Calculated properties

Compound; Case; Theory; Remark; Result
a-In–Ga–Zn–O with cation ratio In:Ga:Zn = 4:1:1; "O atom (bonded to 4 In; 2.70 Å from the defect) at an O vacancy holding one H (charge +1; as H on metal; the missing O was bonded to 3 In and 1 Ga; nearest metals In at 2.2 Å, In at 2.2 Å, In at 2.3 Å, Ga at 2.4 Å and In at 3.1 Å)"; r²SCAN; "such values missed their lab check; a learned potential made the glass"; "nuclear quadrupole coupling constant C_Q of ¹⁷O -2.28 MHz; quadrupolar asymmetry parameter η_Q 0.51"
amorphous InGaZnO4; O atom (bonded to 1 In, 1 Ga and 1 Zn at 1.83 to 2.16 Å), defect-free, quenched sample 2; r²SCAN; "such values missed their lab check; a learned potential made the glass"; "nuclear quadrupole coupling constant C_Q of ¹⁷O 4.81 MHz; quadrupolar asymmetry parameter η_Q 0.48"
amorphous In-Ga-Zn oxide (In:Ga:Zn = 10:1:1); "O atom (bonded to 3 In and 1 Ga; 3.83 Å from the defect) at interstitial H (charge -1; as H on metal; nearest metals In at 1.8 Å, In at 2.0 Å, Ga at 3.2 Å, In at 3.3 Å and Zn at 3.5 Å)"; HSE06 on r2SCAN geometries; "such values missed their lab check; a learned potential made the glass; usually not the lowest form at this charge"; nuclear quadrupole coupling constant C_Q of ¹⁷O 1.48 MHz
amorphous In-Ga-Zn oxide (In:Ga:Zn = 5:1:3); "O atom (bonded to 3 In; 3.02 Å from the defect) at an O vacancy (charge +2; the missing O was bonded to 3 In and 1 Zn; nearest metals In at 2.3 Å, In at 2.3 Å, Zn at 2.6 Å, In at 2.6 Å and In at 3.7 Å)"; r²SCAN; "such values missed their lab check; a learned potential made the glass"; "nuclear quadrupole coupling constant C_Q of ¹⁷O 4.17 MHz; quadrupolar asymmetry parameter η_Q 0.66"
a-In–Ga–Zn–O with cation ratio In:Ga:Zn = 1:3:2; "O atom (bonded to 1 In, 1 Ga and 1 Zn; 3.87 Å from the defect) at interstitial H (charge -1; as H on metal; nearest metals In at 1.8 Å, Zn at 2.0 Å, In at 2.8 Å, Ga at 2.9 Å and Zn at 3.2 Å)"; r²SCAN; "such values missed their lab check; a learned potential made the glass; usually not the lowest form at this charge"; "nuclear quadrupole coupling constant C_Q of ¹⁷O 3.65 MHz; quadrupolar asymmetry parameter η_Q 0.48"
amorphous indium zinc oxide with an atomic In:Zn ratio of 1:3; "O atom (bonded to 1 In and 3 Zn; 3.89 Å from the defect) at an O vacancy (charge 0; the missing O was bonded to 1 In and 3 Zn; nearest metals Zn at 1.4 Å, Zn at 1.8 Å, In at 2.0 Å, Zn at 2.5 Å and Zn at 3.1 Å)"; r²SCAN; "such values missed their lab check; a learned potential made the glass; the structure isn't a minimum in HSE06"; "nuclear quadrupole coupling constant C_Q of ¹⁷O 2.68 MHz; quadrupolar asymmetry parameter η_Q 0.41"
a-In–Ga–Zn–O with cation ratio In:Ga:Zn = 5:1:6; "O atom (bonded to 2 In and 2 Zn; to 3 In and 1 Zn without the defect; 2.24 Å from the defect) at an O vacancy (charge +2; the missing O was bonded to 2 In and 2 Zn; nearest metals Zn at 2.0 Å, Zn at 2.4 Å, In at 2.4 Å, In at 2.7 Å and Zn at 3.0 Å)"; r²SCAN; "such values missed their lab check; a learned potential made the glass"; "nuclear quadrupole coupling constant C_Q of ¹⁷O 1.78 MHz; quadrupolar asymmetry parameter η_Q 0.87"
amorphous indium gallium oxide with an atomic In:Ga ratio of 3:1; "O atom (bonded to 2 In and 1 Ga; 2.76 Å from the defect) at interstitial H (charge -1; as H on metal; nearest metals In at 1.8 Å, In at 2.1 Å, In at 3.1 Å, In at 3.5 Å and In at 3.7 Å)"; r²SCAN; "such values missed their lab check; a learned potential made the glass; usually not the lowest form at this charge"; "nuclear quadrupole coupling constant C_Q of ¹⁷O 5.42 MHz; quadrupolar asymmetry parameter η_Q 0.48"
a-In–Ga–Zn–O with cation ratio In:Ga:Zn = 1:1:4; "O atom (bonded to 4 Zn; 3.55 Å from the defect) at an O vacancy holding two H (charge +2; as one H on metal and a hydroxyl; the missing O was bonded to 4 Zn; nearest metals Zn at 2.0 Å, Zn at 2.3 Å, Zn at 2.3 Å, Zn at 2.3 Å and Zn at 3.5 Å)"; r²SCAN; "such values missed their lab check; a learned potential made the glass"; "nuclear quadrupole coupling constant C_Q of ¹⁷O 0.74 MHz; quadrupolar asymmetry parameter η_Q 0.32"
a-In–Ga–Zn–O with cation ratio In:Ga:Zn = 1:3:6; O atom (bonded to 1 In and 3 Zn at 2.01 to 2.33 Å), defect-free, melt-quenched sample 4; LAK on r2SCAN geometries; "such values missed their lab check; a learned potential made the glass"; nuclear quadrupole coupling constant C_Q of ¹⁷O 3.98 MHz
amorphous indium zinc oxide with an atomic In:Zn ratio of 1:2; "O atom (bonded to 4 Zn; 3.41 Å from the defect) at interstitial H (charge +1; as a hydroxyl; nearest metals Zn at 2.4 Å, Zn at 2.6 Å, Zn at 2.6 Å, In at 2.7 Å and In at 2.8 Å)"; HSE06 on r2SCAN geometries; "such values missed their lab check; a learned potential made the glass"; nuclear quadrupole coupling constant C_Q of ¹⁷O 3.00 MHz
amorphous indium gallium oxide with an atomic In:Ga ratio of 1:1; O atom (bonded to 3 In and 1 Ga at 1.86 to 2.59 Å), defect-free, melt-quenched sample 2; r2SCAN with semicore states; "such values missed their lab check; a learned potential made the glass"; nuclear quadrupole coupling constant C_Q of ¹⁷O 3.20 MHz
amorphous indium gallium oxide with an atomic In:Ga ratio of 1:2; "O atom (bonded to 3 Ga; 2.60 Å from the defect) at an O vacancy (charge +2; the missing O was bonded to 1 In and 2 Ga; nearest metals Ga at 1.8 Å, Ga at 2.2 Å, In at 2.7 Å, Ga at 3.5 Å and Ga at 3.5 Å)"; HSE06 on r2SCAN geometries; "such values missed their lab check; a learned potential made the glass; includes a lasting rearrangement of the glass"; nuclear quadrupole coupling constant C_Q of ¹⁷O 6.51 MHz
a-In–Ga–Zn–O with cation ratio In:Ga:Zn = 3:1:2; O atom (bonded to 3 In at 2.03 to 2.09 Å), defect-free, melt-quenched sample 3; LAK on r2SCAN geometries; "such values missed their lab check; a learned potential made the glass"; nuclear quadrupole coupling constant C_Q of ¹⁷O 4.08 MHz
glassy Ga2O3; "O atom (bonded to 3 Ga; 3.17 Å from the defect) at interstitial H (charge -1; as a hydroxyl; nearest metals Ga at 2.4 Å, Ga at 2.7 Å, Ga at 3.6 Å, Ga at 3.7 Å and Ga at 3.7 Å)"; r²SCAN; "such values missed their lab check; a learned potential made the glass; metals trap two of the electrons, and in HSE06 such forms are almost never as stable as charge +1"; "nuclear quadrupole coupling constant C_Q of ¹⁷O 5.38 MHz; quadrupolar asymmetry parameter η_Q 0.68"
amorphous indium zinc oxide with an atomic In:Zn ratio of 1:5; "O atom (bonded to 4 Zn; 2.56 Å from the defect) at an O vacancy holding one H (charge -1; as H on metal; the missing O was bonded to 4 Zn; nearest metals Zn at 1.8 Å, Zn at 1.9 Å, Zn at 2.1 Å, Zn at 2.7 Å and Zn at 3.1 Å)"; HSE06 on r2SCAN geometries; "such values missed their lab check; a learned potential made the glass; it may ionize in a larger cell; metals trap two of the electrons, and in HSE06 such forms are almost never as stable as charge +1"; nuclear quadrupole coupling constant C_Q of ¹⁷O -1.77 MHz
a-In–Ga–Zn–O with cation ratio In:Ga:Zn = 1:1:2; O atom (bonded to 1 In, 1 Ga and 2 Zn at 1.85 to 2.32 Å), defect-free, melt-quenched sample 4; HSE06 on r2SCAN geometries; "such values missed their lab check; a learned potential made the glass; the sign means little, as η is near 1"; nuclear quadrupole coupling constant C_Q of ¹⁷O -3.18 MHz